Simulation summary

dissociation of adsorbed MoBr4 into adsorbed MoBr3 and Br on C2H5-precovered Mo(110) (3.6 C2H5 per nm²), in-plane cell area 1.12 nm² / rev-vdW-DF2 (remark: this method missed its lab check on clean surfaces' barriers; the saddle has no imaginary mode on a rigid slab; the clean surface's value is doubtful; an earlier saddle may be higher; further bonds break past the saddle) / ΔΔE_TS (covered − clean, each vs. gas phase) 1.74 eV
the reaction Ru(dmpd)2* → Ru(dmpd)* + dmpd* on Ru(0001) precovered with 1.3 dmpd per nm², 1.59 nm² cell, dmpd: 2,4-dimethylpentadienyl / r²SCAN+rVV10//rev-vdW-DF2 (remark: the same calculation in rev-vdW-DF2 missed its lab check on clean surfaces' barriers; the clean surface's value is doubtful; the clean surface was searched harder than the layer; the saddle is mainly another motion than the bond's breaking; it binds differently on the clean surface) / ΔΔE_TS (covered − clean, each vs. gas phase) 1.44 eV